Calculated properties

| crystal | space group | case | method | result | measured |
|---|---|---|---|---|---|
| rutile MgF2 | P42/mnm | (001) plane strained biaxially by +1.6%, remaining dimensions unchanged | DFT (PBE) | lowest optical phonon frequency at Γ (imaginary shown as negative) 103.9 cm-1; relative permittivity ε_r (electronic contribution, averaged over directions) 1.965 | unstrained MgF2 (rutile, P42/mnm): electronic permittivity = 1.9 |
| ordered Hf0.5Zr0.5O2 | P-4m2 | under +4.5% shear between [001] and [110] | DFT (PBEsol) | lowest optical phonon frequency at Γ (imaginary shown as negative) 104.3 cm-1; relative permittivity ε_r (electronic contribution, averaged over directions) 5.347; isotropically averaged refractive index n(λ → ∞) 2.312 | - |
| AuAgZn2 | Fm-3m | +2.4% biaxial strain in the (001) plane | r2SCAN meta-GGA | lowest optical phonon frequency at Γ (imaginary shown as negative) 87.20 cm-1 | - |
| wurtzite CdS | P63mc | - | DFT (PBEsol) | lowest optical phonon frequency at Γ (imaginary shown as negative) 42.52 cm-1 | - |
| ordered Cs0.5Rb0.5Cl | P4/mmm | - | SevenNet-l3i5+D3(BJ) (machine-learned potential) | lowest optical phonon frequency at Γ (imaginary shown as negative) 35.50 cm-1 | - |
| GaAl2PAs2 | I-4m2 | under biaxial strain of +1% in the (001) plane | PBE+D3(BJ) | lowest optical phonon frequency at Γ (imaginary shown as negative) 79.70 cm-1 | - |
| MgCdNF | P3m1 | - | MACE-MPA-0 (machine-learned potential) | lowest optical phonon frequency at Γ (imaginary shown as negative) 66.26 cm-1 | - |
| rock-salt TiN | Fm-3m | +4.5% shear strain between [001] and [110] | MEAM (force field) | lowest optical phonon frequency at Γ (imaginary shown as negative) 541.1 cm-1 | - |